DFT results

Zn₂Sn₂SSe₂Te (Pmm2, No. 25); r2SCAN+SOC; formation energy -0.34 eV/atom
Ag₂CdGeS₃Se (Cm, No. 8); DFT-r2SCAN; formation energy -0.43 eV/atom
WZr₂TiN₂ (Amm2, No. 38); DFT (LDA) (remark: doubtful: it includes the strain energy of another functional's geometry); formation energy -1.44 eV/atom
ZrSn2S4Se2 (Cm); rev-vdW-DF2; formation energy -0.79 eV/atom
Ta₂VCo₂Cu (C2/m, No. 12); DFT-r2SCAN; formation energy -0.06 eV/atom
CaPb₃Ga₄O₁₀ (P1, No. 1); WC (remark: doubtful: it includes the strain energy of another functional's geometry); formation energy -1.75 eV/atom
BaSrZnF₆ (Imm2, No. 44); DFT-PBEsol; formation energy -3.25 eV/atom
NaLiSn₂I₆ (R3, No. 146); DFT-HSE06; formation energy -0.93 eV/atom